Crystal, Space group, Method, Formation enthalpy [eV per atom]
F₄Ge₃Li₆N₄O₄Zn₃, "I4̄, No. 82", HSE, -1.7
thorium oxysulfide, "P4/nmm, No. 129", HSE, -3.2